We ran r²SCAN on a dilute Cd solute in V6C5 in P3112 and found that its solution energy of Cd on the V site is 3.92 eV, its V-site substitutional solution enthalpy of Cd at solute saturation is 3.92 eV and its misfit volume of substitutional cadmium on the vanadium sublattice is 6.6 Å^3.